At the r²SCAN level, the (100) surface of AcBLi2S4 in I-42m, #121 (6.3 Å film) shows an ionisation energy of 6.2 eV.
According to HSE12, the (010) surface of Cu2Se3Te in Cc, #9 (11.4 Å film) has an ionisation energy of 5.4 eV.
According to GGA-PBEsol, the (11-20) surface of IrMgO6Sr in P312, #149 (10.4 Å film) has an ionisation energy of 5.1 eV.
According to r²SCAN, the (110) surface of Ag2BrCl in I-42d, #122 (8.5 Å film) has an ionisation energy of 6.7 eV.